With transition-state theory on optB88-vdW//r2SCAN+rVV10, we obtain for the reaction MoCl5 → MoCl4* + Cl* at a full inhibitor layer of 1,3-diisopropylimidazol-2-ylidene (bound by IiPr → C9H15N2* + ½ H2; 1.3 per nm²) on clean W(110) surface (10 Pa gas pressure, 1.48 nm² cell) (remark: not checked against measurements; an unconfirmed saddle; other bonds change too; the inhibitors move aside, over an unknown barrier; with estimated vibrations) a log10 of the net rate per site in s⁻¹, ignoring competing reactions (250 °C) of 3.6, a log10 of the net rate per site in s⁻¹, ignoring competing reactions (400 °C) of 3.1 and a log10 of the net rate per site in s⁻¹, ignoring competing reactions (550 °C) of 2.7.
Calculations on an O atom (bonded to 1 In, 1 Ga and 1 Zn; to 1 In, 2 Ga and 1 Zn without the defect; 3.89 Å from the defect) at interstitial H (charge -1; as a hydroxyl; nearest metals Zn at 2.6 Å, In at 2.6 Å, In at 2.7 Å, Ga at 3.0 Å and In at 3.4 Å) in amorphous InGaZnO4 (cooled at 270 K/ps) with r²SCAN (remark: not checked against measurements; a learned potential made the glass; metals trap two of the electrons, and in HSE06 such forms are almost never as stable as charge +1; without the cell's charged background, about 0.2 eV higher per unit of positive charge; with the core hole its sign may differ) yield an initial-state O 1s binding-energy shift (relative to its element's mean in the defect-free film) of -0.09 eV and an initial-state O 1s binding-energy shift (relative to the same atom without the defect) of -0.55 eV.
With r²SCAN, we obtain for an extra Sc atom in amorphous Si3N4 (charge 0, mean over cells' lowest sites) (remark: this method missed its lab check; a learned potential made the glass; the guest binds to a flaw of the glass in some cells; charge or spin leaves the guest in some cells) a distance from Sc to its nearest atom of 2.11 Å.
Calculations on isolated Ir atom on a suspended pristine InSe monolayer with HSE06+rVV10 on r2SCAN+rVV10 geometries (remark: not checked against measurements) yield a barrier to pass through the sheet from its deepest site of 2.29 eV.